With r2SCAN, we obtain for monoclinic intermetallic RhAu₂Ga₈ (C2/m, No. 12) a width of the hyperbolic region of 0.00 eV and an absorptive part ε2 of the interband dielectric function averaged from 800 to 2500 nm of 64.
Calculations on orthorhombic intermetallic Y₃NiSn₇ (Amm2, No. 38) with r2SCAN yield a width of the hyperbolic region of 0.00 eV and an absorptive part ε2 of the interband dielectric function averaged from 800 to 2500 nm of 50.
With r2SCAN, we obtain for orthorhombic intermetallic Mg₂Rh (Cmcm, No. 63) a width of the hyperbolic region of 0.00 eV and an absorptive part ε2 of the interband dielectric function averaged from 800 to 2500 nm of 28.
With r2SCAN+rVV10, we obtain for Ba2RhZnN (P4/mmm) a width of the hyperbolic region of 0.00 eV and an absorptive part ε2 of the interband dielectric function averaged from 800 to 2500 nm of 22.